Simulation summary

Crystal  Space group  System  Functional  Remark  WF [eV]
orthorhombic ZrPdSn  Pnma  (0 1 0) surface, 9.0 Å film  r²SCAN  -  4.37
tetragonal Nb6WPd  I4/mmm  (1 0 0) surface, 9.2 Å film  HSE12  -  4.34
TaRh2  I41/amd  (001) surface, 17.9 Å film  r²SCAN+SOC  -  4.80
Au3In  -  (001) slab, about 10 Å thick, with Al for the outermost In  LDA+SOC  -  5.24
Ir3PtAl4  P4/mmm  (110) surface, 4.1 Å film  r²SCAN+SOC  -  5.02
Au2In3  -  (0001) film, about 13 Å thick, with Sn for the outermost In  r²SCAN  -  4.06
SrYPt2P2  P-3m1  (11-20) surface, 8.2 Å film  WC  -  3.91
cubic ScPtAgIn  F-43m  (1 1 0) surface, 4.7 Å film  GGA-PBEsol  -  4.13
Rh2Co  -  (0001) film, about 13 Å thick ({111} on the underlying cubic axes), with Ag for the outermost Rh  HSE  -  4.80
rhombohedral Pd2AuSn4  R-3m  (10-11) surface, 11.2 Å film  r²SCAN+rVV10  doubtful  4.46
BaSrRhGe  R3m  (11-20) surface, 6.5 Å film  mBEEF  -  2.58
rhombohedral Ta2W5  R-3m  (0001) surface, 6.4 Å film  LDA  -  4.50
PtAu3  I4/mmm  (100) surface, 10.3 Å film  r²SCAN+SOC  -  5.33
trigonal CrMoCN  P3m1  (11-20) surface, 8.3 Å film  LDA  -  4.60
cubic NiSb2  Pa-3  (0 0 1) surface, 12.4 Å film  r²SCAN+rVV10  -  4.08
monoclinic PtSnV2Se8  C2/m  freestanding sheet, 2 layers  HSE06+D3(BJ)  doubtful: the cells may differ in a second way, such as a distortion that only some of them made, so their differences needn't come from the stated change  5.94
trigonal La3Pd6Zn2Al  P-3m1  (10-10) surface, 4.9 Å film  HSEsol  -  3.97
tetragonal Sc2NiAl  P4/mmm  (1 1 0) surface, 11.3 Å film  HSE  -  3.74
hexagonal Ti2CuAl3  P63/mmc  (10-10) surface, 8.9 Å film  HSE  -  4.07
rhombohedral LaAg2Zn  R-3m  (11-20) surface, 11.4 Å film  HSE  -  3.53
Ba3Al2Sn2  -  (100) slab, about 11 Å thick  HISS  -  3.33
TiS2  -  Ta_Ti in a sheet, 6.25% Ta  LDA  -  5.89
monoclinic PdNb2Te6  C2/m  freestanding sheet, 2 layers  r²SCAN+D3(BJ)-ATM  -  4.83
tetragonal WPd3Cu2  P4/mmm  (1 1 0) surface, 5.9 Å film  GAM  -  4.54
HfPt2  -  (101) slab, about 13 Å thick ({301} on the underlying tetragonal axes), with Pd for the outermost Pt  GGA-PBEsol  -  4.54
monoclinic V9W  P21/m  (0 1 0) surface, 6.3 Å film  r²SCAN  -  4.89
monoclinic Ti2Mo6Al  C2/m  (0 0 1) surface, 9.6 Å film  GGA-PBEsol  -  3.68
LaRhPdSbAs  -  (100) slab, about 9 Å thick (on the ordered crystal's own axes), with Ir for the outermost Rh  LDA  -  4.36
monoclinic Bi3Te2Se2  C2/m  (1 1 0) surface, 12.5 Å film  r²SCAN  -  4.10
orthorhombic SnSi4C  Imm2  (1 0 0) surface, 5.4 Å film  r²SCAN  -  5.07
orthorhombic AuGa  Pnma  (1 1 0) surface, 6.2 Å film  GGA-PBEsol  -  4.51
PdIn2  -  (111) slab, about 7 Å thick, with Zn for the outermost In  HSE  -  4.11